Calculated properties

formula & case & theory & average length of the bonds undergoing the stretching vibration [Å] \\
\hline
α-cristobalite SiO$_2$(101) slab bearing 4.9 single silanols (≡Si-OH) per square nanometer of surface & band of the Ru-C stretch of CH bonded to two C and Ru (2 modes per cell) at the reacting site before the step O-Ru(EtCp)* + N2H4 → O-Ru(NHNH2)* + EtCpH (earlier: Ru(EtCp)(dmpd) binds at O-H and loses dmpd as Hdmpd; dmpd = 2,4-dimethylpentadienyl), cell area 1.6 nm² & rev-vdW-DF2 & 2.113 \\